DFT results

Calculations on Cs₂TiF₇ (C2/c, monoclinic) with r²SCAN yield an effective density of valence states at 300 K of 1.1e+21 per cm³, a distance to the next valence band of its spin of 0.00 eV and a distance to the valence top of the other spin of 0.18 eV.
With r2SCAN+rVV10, we obtain for Rb₃GdI₄Br₂ (C2, monoclinic) an effective density of valence states at 300 K of 3.2e+20 per cm³, a distance to the next valence band of its spin of 0.05 eV and a distance to the valence top of the other spin of 0.03 eV.
Calculations on Li₂GaMoF₈ (Cmmm, orthorhombic) with r2SCAN+U yield an effective density of valence states at 300 K of 2.6e+20 per cm³, a distance to the next valence band of its spin of 0.05 eV and a distance to the valence top of the other spin of 2.82 eV.
With r²SCAN, we obtain for BaCeNiS₃ (Cmcm, orthorhombic) an effective density of valence states at 300 K of 5.1e+19 per cm³, a distance to the next valence band of its spin of 0.02 eV and a distance to the valence top of the other spin of 0.34 eV.
Calculations on VPO₄ (Cc, monoclinic) with r2SCAN+U yield an effective density of valence states at 300 K of 1.3e+20 per cm³, a distance to the next valence band of its spin of 0.14 eV and a distance to the valence top of the other spin of 1.53 eV.
With r2SCAN+U+rVV10, we obtain for Ni(NH₃)₄(NO₂)₂ (C2/m, monoclinic) an effective density of valence states at 300 K of 3e+20 per cm³, a distance to the next valence band of its spin of 0.08 eV and a distance to the valence top of the other spin of 1.08 eV.
With r²SCAN, we obtain for Tl₂Cr₂TeS₆ (C2/m, monoclinic) an effective density of valence states at 300 K of 2.6e+19 per cm³, a distance to the next valence band of its spin of 1.08 eV and a distance to the valence top of the other spin of 0.70 eV.
With r2SCAN+U, we obtain for Mg₁₄ZnCrO₁₆ (Pmmm, orthorhombic) an effective density of valence states at 300 K of 2.8e+20 per cm³ and a distance to the next valence band of its spin of 1.42 eV.
Calculations on Pb₂EuI₆ (R3̄m, rhombohedral) with r2SCAN+rVV10 yield an effective density of valence states at 300 K of 5.5e+20 per cm³, a distance to the next valence band of its spin of 0.00 eV and a distance to the valence top of the other spin of 2.27 eV.
With r2SCAN+U, we obtain for MgCr₂Sb₂(PO₄)₄ (P1̄, triclinic) an effective density of valence states at 300 K of 8.2e+20 per cm³, a distance to the next valence band of its spin of 0.00 eV and a distance to the valence top of the other spin of 1.47 eV.
With r2SCAN+U, we obtain for CaMoF6 (R-3) an effective density of valence states at 300 K of 1.9e+21 per cm³ and a distance to the next valence band of its spin of 0.00 eV.
With r2SCAN+rVV10, we obtain for BaUP₂S₈ (P4₂/mbc, tetragonal) an effective density of valence states at 300 K of 5.2e+20 per cm³, a distance to the next valence band of its spin of 0.00 eV and a distance to the valence top of the other spin of 0.66 eV.
Calculations on Ba₂UNpO₆ (P1̄, triclinic) with r2SCAN+U yield an effective density of valence states at 300 K of 5.3e+19 per cm³, a distance to the next valence band of its spin of 0.48 eV and a distance to the valence top of the other spin of 2.80 eV.
Calculations on Mn2Fe3Sb(PO4)6 (R3) with r2SCAN+U yield an effective density of valence states at 300 K of 3.2e+20 per cm³, a distance to the next valence band of its spin of 0.00 eV and a distance to the valence top of the other spin of 0.39 eV.
Calculations on Cs₂CaPuBr₆ (Fm3̄m, cubic) with r2SCAN+rVV10 yield an effective density of valence states at 300 K of 2.5e+21 per cm³ and a distance to the next valence band of its spin of 0.00 eV.
With r2SCAN+U, we obtain for SrVO(PO₄) (C2/c, monoclinic) an effective density of valence states at 300 K of 2.5e+20 per cm³ and a distance to the next valence band of its spin of 0.00 eV.